Crystal & Theory & Enthalpy of formation [eV per atom] \\
\hline
anti-Ruddlesden-Popper Ba$_4$Bi$_2$O & PBE & -1.46 \\